1. TiCrC2(10-14) surface in R-3m, no. 166, slab: large: r²SCAN r²SCAN ΔE_ads(H) -0.37 eV, r²SCAN ΔE_ads(N) -0.31 eV, r²SCAN adsorption energy difference ΔE_H* − ΔE_N* -0.064 eV
2. Sc6AuZn5 in Cmmm, no. 65, neutral V_Sc center: r²SCAN vacancy-induced change in total magnetic moment 0.00 μB
3. half-Heusler lithium zinc arsenide(211) surface in F-43m, no. 216: r²SCAN surface energy σ 0.76 J/m^2
4. Na2Ba6Nb2O9(PO4)2 in P-3m1, no. 164: HSE06 theoretical minimum direct energy gap 4.68 eV
5. BaCaMoF7 in P2_1/c, no. 14: r²SCAN+U (remark: the magnetic order is undecided) net spin moment 0.30 μB per atom
6. ordered InSb0.75As0.25 in P-43m, no. 215, Sb_i center: a hydrogen-like model (on r²SCAN+rVV10's band mass) (remark: a hydrogen-like estimate) HSE06 donor charge transition level below the conduction band minimum 0.00 eV, HSE06 energy separation between the deepest defect level and the nearest band edge 0.03 eV
7. Ag16In15AlSe16S16 in C2: HSEsol formation energy per atom -0.56 eV/atom
8. L12 Ni3Cu(111) surface: r²SCAN DFT-r2SCAN H2O adsorption energy -0.47 eV, DFT-r2SCAN NH3 adsorption energy -0.91 eV, adsorption energy of H2O relative to that of NH3 at the r²SCAN level 0.439 eV
9. osarsite (OsAsS): r²SCAN net spin moment 0.00 μB per atom
10. Nb5Te8 in C2/m, no. 12: r²SCAN+rVV10 maximum on-site magnetic moment 1.01 μB, saturation magnetisation μ_0M_s 0.00 T, absolute DOS spin polarization at EF 0.00 %, ferromagnetic stabilization energy relative to the lowest competing magnetic order -71 meV per magnetic atom
11. La3NiGa in C2/m: r²SCAN volume per atom 26.2 A^3/atom
12. Ta3Tc in P4/mmm, (101) surface: r²SCAN WF 4.10 eV
13. CaMg7Ga16Te16Se16 in C2, no. 5: HSEsol theoretical Eg (with SOC) 2.24 eV, crystal density 4.83 g/cm3, energy above the lowest-energy combination of other phases 43 meV atom⁻¹
14. CsNi2In9 in P6/mmm, no. 191: r²SCAN+rVV10 theoretical band gap 0.00 eV
15. FeCo10B3 in Fm-3m, no. 225, H_i center: r²SCAN H binding energy (one added atom) -0.17 eV, ΔV_rel(H_i) 0.7 Å3
16. stannite-type copper cadmium tin selenide: r²SCAN+rVV10 area fraction of {001} facets in the Wulff shape 24.8 %
17. MnNb4S8 in P6_3/mmc, no. 194: r²SCAN crystal density 4.65 g/cm3, energy above the lowest-energy combination of other phases -10 meV atom⁻¹, energy of cohesion 5.35 eV/atom, density of states at the Fermi energy 0.39 per eV per atom; vs expt.: Mn0.25NbS2 (alloy, hexagonal, P63/mmc): density = 4.65 g/cm³
18. MoRh16Pt7 in Cm, dilute Mo solute: r²SCAN (remark: with the Mo on Rh) enthalpy of solution of the dopant -1.34 eV, dissolution energy per dopant atom at saturation 0.35 eV, volume change per dopant atom 1.4 Å3, solute-vacancy binding energy -0.05 eV
19. MnCo2Ga4 in R-3m, no. 166: r²SCAN volume per atom 13.3 A^3/atom
20. Er3Mn2Co7 in R-3m: r²SCAN volume per atom 14.8 A^3/atom
21. V5O9 in P1, no. 1: r²SCAN+U net spin moment 0.50 μB per atom
22. TaW3B4(001) surface in Pmm2, no. 25: the study of adsorption in HSE06+D4 (starting from r²SCAN's structures) ΔE_ads of H (HSE06-D4) -0.62 eV
23. V6MnGa in Pm-3, no. 200: r²SCAN volume per atom 13.2 A^3/atom
24. γ-Nb4N3 in I4/mmm, interstitial N: r²SCAN N binding energy (one added atom) 1.20 eV, ΔV_rel(N_i) 2.6 Å3, change in total magnetic moment of the cell on adding one N atom 0.00 μB